DFT results

Ti2In3 (space group P4/m), (110) surface, 9.5 Å film by HSEsol -> work function 4.2 eV
SmSF(100) (space group P4/nmm), film 3.9 angstroms in thickness by DFT (PBEsol) -> density of states within about 0.2 eV of the Fermi level 2.547 states/eV per atom, spin polarisation near the Fermi level 100 %, largest spin moment on one atom 5.109 μB
InSbSe3 (space group P3m1), 2D sheet, 2L by rVV10 (remark: doubtful) -> ionization potential 5.2 eV
Zn3PBrI2 (space group Pm) by hybrid DFT (HSE06) -> lattice constant a 6.947 Å, lattice constant b 4.119 Å, lattice constant c 7.164 Å
TaNb3Ru4 (space group I4/mmm) by MACE-MPA-0 (machine-learned potential) -> elastic Debye temperature 309.0 K
B2 ruthenium monoaluminide (space group Pm-3m) by DFT (PBEsol) -> density of states within about 0.4 eV of the Fermi level 0.756 states/eV per atom
La2SiBr2 (space group C2/m) by HSE06+D3(BJ) -> calculated band gap 0.6 eV
intermetallic Ti2Pd5 (space group P-1), neutral Pd vacancy (VPd) (next to 8 Pd and 4 Ti), supercell of 28 atoms by r2SCAN+D3(BJ) -> density of states within about 0.4 eV of the Fermi level 0.689 states/eV per atom
intermetallic MoPd7 (space group I4/mmm) by DFT (PBEsol) (remark: without LO-TO splitting) -> highest zone-center phonon frequency 222 cm⁻¹
intermetallic BaRh4Sn6(001) (space group I-42m), film 9.6 angstroms in thickness by hybrid DFT (HSE06) -> density of states within about 0.2 eV of the Fermi level 0.434 states/eV per atom
francium zinc telluride (Fr2Zn2Te3) (space group C2/m), (010) surface plane, film 6.7 angstroms in thickness by DFT (r2SCAN) (remark: doubtful: the cell's symmetry or starting geometry may have kept it from a lower structure) -> calculated smallest direct gap 1.893 eV
calcium silver tin sulfide (CaAg2SnS4) (space group I-42m), S-site Cl (ClS), 1 in every 16 substituted by DFT (r2SCAN) -> mean distance from the doped site to its 4 nearest neighbours 2.892 Å, change in volume per atom -5.734 %
magnesium hafnium nitride (MgHf4N5) (space group I4/m) by MS-B86bl (remark: doubtful: it includes the strain energy of another functional's geometry) -> formation energy -1.6 eV per atom
Sr7CaMg2Zn6 (space group Fmm2) by DFT (r2SCAN) -> volume 30 Å³ per atom
La3Cu2Zn (space group P4/mmm), (110) surface, 10.3 Å film by DFT (PBEsol) -> surface energy 0.9 J/m²
NiGaO3, (001) film, about 9 Å thick ({0001} on the underlying hexagonal axes), with In for the outermost Ga by hybrid DFT (HSE06) -> largest spin moment on one atom 1.691 μB
intermetallic Nb2W2Mo (space group Fmm2) by DFT (PBEsol) -> lowest optical phonon at the zone centre (negative if imaginary) 80.74 cm⁻¹
hafnium platinum nickel silicide (HfPt2NiSi4) (space group Pm), Pt-site Au (AuPt) (9-fold site), 1 in every 8 substituted by r2SCAN+SOC (remark: doubtful: it includes the strain energy of another functional's geometry) -> substitution energy 1.4 eV
intermetallic CaYRh4Sn2(11-20) (space group P-6m2), film 11.1 angstroms in thickness by DFT (r2SCAN) -> surface energy 1.3 J/m²
NpTe (space group Fm-3m), (110) surface, 6.5 Å film by DFT (PBEsol) -> net magnetic moment 2.3 μB per atom
Nb2Si2BiSb (space group P4mm) by PBEsol+DMFT -> largest lasting moment of a d shell in the paramagnet 0.062 μB, largest instantaneous moment of a d shell 1.726 μB, mass enhancement of the quasiparticles 1.069
CsCdN3O6 (space group R3), neutral interstitial N (N_i), supercell of 33 atoms by DFT (PBEsol) -> calculated widest gap near the Fermi level 1.965 eV, calculated gap between filled and empty levels 0.079 eV
intermetallic Y3NiIn5 (space group P31m), neutral Y vacancy (VY), 27-atom host supercell, chemical potentials taken from the elemental phases by DFT (r2SCAN) -> formation energy 3.1 eV
Ti5Ge3N (space group P63/mcm), neutral N-on-Ge antisite (NGe), supercell of 36 atoms by DFT (PBEsol) -> density of states within about 0.4 eV of the Fermi level 0.601 states/eV per atom
beta1-trinickel silicide, Ni-site As (AsNi), 1 in every 24 substituted by DFT (PBEsol) -> density of states within about 0.4 eV of the Fermi level 0.579 states/eV per atom
intermetallic YRhAl5 (space group P4/mmm), neutral Rh vacancy (VRh), 56-atom host supercell, chemical potentials taken from the elemental phases by vdW-DF3-opt2 (remark: doubtful: it includes the strain energy of another functional's geometry) -> formation energy 3.6 eV
CaLaPt4Sn2 (space group P-6m2), Pb substituting for Sn, 1 in 8 by r2SCAN+SOC -> substitution energy 0.8 eV
magnesium scandium nitride (Mg2Sc6N) (space group Fm-3m), (111) surface plane, film 15.7 angstroms in thickness by DFT (r2SCAN) -> mean distance to the nearest neighbour 2.430 Å, distance between the film's outermost nuclei 13.17 Å, shortest distance between two atoms 2.177 Å
intermetallic TiFe2Al5 (space group I4/mmm) by DFT (PBEsol) (remark: doubtful: it relaxed to a cell whose proportions differ from the given one's by over 8%) -> density of states within about 0.4 eV of the Fermi level 0.852 states/eV per atom, spin polarisation near the Fermi level -32.64 %, largest spin moment on one atom 0.706 μB
La2Cu3Si (space group P63/mmc), neutral Cu vacancy, 36-atom cell by HSEsol -> density of states within about 0.4 eV of the Fermi level 0.341 states/eV per atom
intermetallic Ni4CuAl5 (space group P4/mmm) by DFT (PBEsol) -> density of states within about 0.4 eV of the Fermi level 0.358 states/eV per atom
intermetallic TiAg2Cu3Al4 (space group Cm), Ag-site Li (LiAg) (13-fold site), 1 in every 6 substituted by DFT (r2SCAN) -> substitution energy -0.4 eV